First-principles data

compound; symmetry; system; functional; result
NiCs2O2; I4/mmm; -; r²SCAN+U+rVV10; "ρ 4.65 g cm⁻³; energy relative to competing phases -6 meV atom⁻¹"
Hf2ScN2; Immm; -; DFT (PBEsol); "ρ 10.39 g cm⁻³; energy relative to competing phases 83 meV atom⁻¹; DOS at the Fermi level 0.50 per eV per atom"
Sc3ZrO6; Ia-3; -; r²SCAN+rVV10; "ρ 4.39 g cm⁻³; energy relative to competing phases 72 meV atom⁻¹; cohesive energy 7.30 eV atom⁻¹"
Pd5MnSi; P4/mmm; -; r²SCAN+rVV10; "ρ 9.83 g cm⁻³; energy relative to competing phases 9 meV atom⁻¹; cohesive energy 4.89 eV atom⁻¹; DOS at the Fermi level 0.25 per eV per atom"
Zn8Sc15GaO32; R-3m; no spin; HSE06 hybrid DFT; ρ 4.47 g cm⁻³
NiTmC2; Amm2; -; r2SCAN meta-GGA; "ρ 9.03 g cm⁻³; energy relative to competing phases -70 meV atom⁻¹; DOS at the Fermi level 0.23 per eV per atom"
SnPd2Ca2; C2/c; -; r²SCAN+rVV10; "ρ 6.08 g cm⁻³; energy relative to competing phases -7 meV atom⁻¹; cohesive energy 4.17 eV atom⁻¹; DOS at the Fermi level 0.63 per eV per atom"
Ga3CuSr2; Fmmm; -; r2SCAN meta-GGA; "ρ 5.02 g cm⁻³; energy relative to competing phases 48 meV atom⁻¹; cohesive energy 3.10 eV atom⁻¹; DOS at the Fermi level 0.40 per eV per atom"
IrPb2O6; P4_2/mnm; -; r2SCAN meta-GGA; "ρ 9.88 g cm⁻³; energy relative to competing phases 53 meV atom⁻¹; cohesive energy 4.25 eV atom⁻¹"
Tl2Hg6Te; C2/c; -; r2SCAN meta-GGA; "ρ 10.47 g cm⁻³; cohesive energy 1.11 eV atom⁻¹"
Al2SrSi2; P-3m1; -; r2SCAN meta-GGA; "ρ 2.90 g cm⁻³; energy relative to competing phases -65 meV atom⁻¹; DOS at the Fermi level 0.08 per eV per atom"
Ti8O13; P-1; -; r2SCAN meta-GGA; "ρ 4.36 g cm⁻³; energy relative to competing phases 16 meV atom⁻¹; cohesive energy 6.74 eV atom⁻¹"
Pd7Mg3As4; C2/m; -; r2SCAN meta-GGA; "ρ 7.97 g cm⁻³; energy relative to competing phases 43 meV atom⁻¹; cohesive energy 3.76 eV atom⁻¹; DOS at the Fermi level 0.36 per eV per atom"
Ho2SiI2; R-3m; -; r²SCAN+D4; "ρ 6.32 g cm⁻³; energy relative to competing phases -27 meV atom⁻¹"
La2O2Se; P-3m1; -; r2SCAN meta-GGA; "ρ 6.20 g cm⁻³; energy relative to competing phases -116 meV atom⁻¹; cohesive energy 6.61 eV atom⁻¹"
Y5In2O2; Imma; -; r²SCAN+rVV10; "ρ 5.57 g cm⁻³; energy relative to competing phases 80 meV atom⁻¹; cohesive energy 5.34 eV atom⁻¹; DOS at the Fermi level 0.44 per eV per atom"